DFT results

Q: What does r2SCAN give for neutral Mo on the Ag site (site 1 of 2) in monoclinic Ag2AlMo12Pt (P2/m) (32-atom supercell)?
A: The mean outward NN displacement Δr around the defect is -0.018 Å and the displacement d_max of the most displaced host atom is 0.034 Å.

Task: estimate the r2SCAN result for a neutral vacancy on the Ni sublattice in rhombohedral Ba2NiPt (R3m) (28-atom supercell).
Answer: mean outward NN displacement Δr around the defect 0.214 Å and displacement d_max of the most displaced host atom 0.214 Å

Q: What does r2SCAN give for a neutral Sn vacancy (site 1 of 2) in Pd12AuSn3 (P4/mmm) (32-atom cell)?
A: The mean outward NN displacement Δr around the defect is -0.023 Å and the displacement d_max of the most displaced host atom is 0.094 Å.

Q: What does r2SCAN give for neutral Ir on the Sc site in trigonal Ga3Ir2Sc3 (P31m) (24-atom supercell)?
A: The mean outward NN displacement Δr around the defect is -0.185 Å and the displacement d_max of the most displaced host atom is 0.637 Å.

Q: What does r2SCAN give for a neutral vacancy on the Y sublattice (next to 3 As, 2 Bi and 1 Se) in monoclinic As2BiSeY4 (P2/m) (32-atom supercell)?
A: The mean outward NN displacement Δr around the defect is -0.030 Å and the displacement d_max of the most displaced host atom is 0.192 Å.

Q: What does r2SCAN give for neutral Mn on the Sc site in tetragonal MnRuScSi2 (I-4m2) (25-atom supercell)?
A: The mean outward NN displacement Δr around the defect is -0.005 Å and the displacement d_max of the most displaced host atom is 0.016 Å.

Task: estimate the r2SCAN result for a neutral vacancy on the Ag sublattice in tetragonal AgLiO4Sr2 (P4/mmm) (32-atom supercell).
Answer: mean outward NN displacement Δr around the defect 0.060 Å and displacement d_max of the most displaced host atom 0.060 Å

Task: estimate the HSE06 result for a neutral vacancy on the O sublattice (site 3 of 4) in monoclinic MgNb2O8Zr (P2) (48-atom supercell).
Answer: mean outward NN displacement Δr around the defect 0.288 Å and displacement d_max of the most displaced host atom 0.346 Å